DFT results

- amorphous Si3N4 with 4.3×10¹⁴ cm⁻² NH2 and 4.3×10¹⁴ cm⁻² NH, reaction [C2H3O2]* + RuCpEt(CO)2 → [C2H3O2]Ru(C5H5)Et(CO)* + CO (RuCpEt(CO)2 = dicarbonyl(cyclopentadienyl)(ethyl)ruthenium) at a full inhibitor layer of acetic acid (bound by AcOH + NH2* → C2H3O2* + NH3; 4.3 per nm²), 1.16 nm² supercell: HSE06-D3(BJ)//r2SCAN+rVV10 (remark: not checked against measurements; its edge-sharing tetrahedra may be unusually reactive; one patch of a glass that a learned potential made; the separated products may be too high; the slab has a lower form) reaction energy from the separated reactants to the separated products 1.21 eV
- splitting of adsorbed Ta(NH2)I2 into adsorbed Ta(NH2)I and one iodine adatom on the nitrogen-terminated (10-11) plane of epsilon-phase TaN: RPBE//rev-vdW-DF2 (remark: this method puts whole depositions too far uphill) energy of reaction with all species adsorbed separately -0.58 eV
- W(110) (clean surface), reaction HfCl4 → HfCl3* + Cl* at a full inhibitor layer of butylphosphonic acid (bound by BuPO3H2 → PC4H10O3* + ½ H2; 5.4 per nm²), less one molecule per cell,, 1.48 nm² supercell: optB88-vdW//r2SCAN+rVV10 (remark: not checked against measurements; the inhibitors move aside, over an unknown barrier; the reference layer relaxed to a lower form) reaction energy from the separated reactants to the adsorbed products -0.37 eV
- C2H5(ads) → CH3(ads) + CH2(ads) on NiSi2(111) with Si termination: rev-vdW-DF2 (remark: not checked against measurements) energy of reaction with all species adsorbed separately 0.46 eV
- Mo(110) (clean surface), reaction Ru(tmm)(CO)3 → C7H5O3Ru* + H* (by C-H scission; Ru(tmm)(CO)3 = tricarbonyl(trimethylenemethane)ruthenium) at a full inhibitor layer of (dimethylamino)trimethylsilane (bound by SiMe3(NMe2) → SiC5H14N* + ½ H2; 2.0 per nm²), 1.54 nm² supercell: optB88-vdW//r2SCAN+rVV10 (remark: not checked against measurements) reaction energy from the separated reactants to the adsorbed products -1.18 eV
- a-SiC:H (42 at.% H, Si40C44H60), reaction Si-C + H2 → Si-H + H-C of one molecule with one Si-C bond, single representative site, Si-C length 1.88 Å, attacked Si coordination 1 H + 3 C, leaving C coordination 2 H + 2 Si, angles at C of 108, 111 and 112 deg to the bond: rev-vdW-DF2 on r2SCAN+rVV10 geometries (remark: the same calculation in r2SCAN+rVV10 missed its lab check on reaction energies; the glass is a bond-switching model) energy change on reaction, starting from the free gas and the gas-free glass (negative when favoured) 0.27 eV
- CH3CHCHC* → CH2CHCHC* + H* on the Si-terminated C54-TiSi2(111) surface: optB88-vdW//rev-vdW-DF2 (remark: not checked against measurements; the surface itself rearranges) energy of reaction with all species adsorbed separately 0.12 eV
- P(CH3)2* → PCH3* + CH3* on Al-terminated θ-CuAl2(001): RPBE//rev-vdW-DF2 (remark: not checked against measurements) energy of reaction with all species adsorbed separately -0.48 eV
- Si(100)-(2×1), with one OH and one H on each dimer, and every OH on the same side of the row, reaction O-H* + SiMe3(NMe2) → O-SiMe3* + HNMe2 (SiMe3(NMe2) = (dimethylamino)trimethylsilane), 1.18 nm² cell: r2SCAN+rVV10 (remark: not checked against measurements) reaction energy from the separated reactants to the adsorbed products -1.27 eV, reaction energy from the separated reactants to the separated products -0.95 eV, desorption energy E_des of the gas-phase product 0.32 eV
- surface reaction CH3(a) → CH2(a) + H(a) on Ru(0001) with CH3 preadsorbed at 6.9 nm⁻², surface cell area 1.02 nm²: rev-vdW-DF2 (remark: not checked against measurements) energy of reaction with all species adsorbed separately 0.26 eV
- scission of CH3CH2CH2* into CH3CHCH2* and H* on γ-TiAl(110) terminated by Al: RPBE//rev-vdW-DF2 (remark: not checked against measurements) energy of reaction with all species adsorbed separately 0.22 eV
- PSG with a cation fraction P/(P + Si) of 1/9 (model Si32P4O74), reaction P=O + H2O → P(OH)-OH of one molecule with one P=O bond, at one 1.45 Å double bond between the attacked P (bonded to 4 O) and O (bonded to 1 P), selected for its low transition state: PBE0-D3(BJ) on r2SCAN+rVV10 geometries (remark: the same calculation in r2SCAN+rVV10 missed its lab check on reaction energies; the glass is a bond-switching model) energy change on reaction, starting from the free gas and the gas-free glass (negative when favoured) -0.05 eV
- the reaction IrF6* + Si(CH3)3* → IrF5* + SiF(CH3)3* on Ir(111): rev-vdW-DF2 (remark: this method puts whole depositions too far uphill) energy of reaction with all species adsorbed separately -1.37 eV
- hydroxylated monoclinic HfO2(-111), with 2.3 terminal OH and 2.3 bridging OH per nm², reaction Hf(NMe2)4 → HfC6H18N3* + C2H6N(H)* (in which the surface's O-H bond parts, with what it took from the surface in brackets; Hf(NMe2)4 = tetrakis(dimethylamido)hafnium), 1.31 nm² cell: r2SCAN+rVV10 (remark: not checked against measurements) reaction energy to the adsorbed products relative to the separated reactants (annealed surface) -4.97 eV
- amorphous SiO2 with 4.1 OH/nm², reaction O-H* + Si(nPr)Cl3 → O-Si(nPr)Cl2* + HCl (Si(nPr)Cl3 = trichloro(propyl)silane), 1.45 nm² supercell: ωB97M-V//r2SCAN+rVV10 (remark: not checked against measurements; one patch of a glass that a learned potential made; the slab has a lower form) reaction energy from the separated reactants to the adsorbed products -0.99 eV, reaction energy from the separated reactants to the separated products -0.56 eV, ΔE, separated reactants → separated products, annealed surface -0.71 eV, desorption energy E_des of the gas-phase product 0.43 eV
- β-Mo2N(001) surface reaction Mo(NH2)Br(ad) + H(ad) → Mo(NH2)(ad) + HBr(ad) (Mo/N termination): rev-vdW-DF2 (remark: this method puts whole depositions too far uphill; the program warned about an electronic state) energy of reaction with all species adsorbed separately 2.65 eV